Calculated properties

r²SCAN+rVV10 predicts that a Sn atom (bonded to 2 Cl) of gaseous tin dichloride (SnCl2) (isolated molecule) has a length of the Sn–Cl bond of 2.37 Å.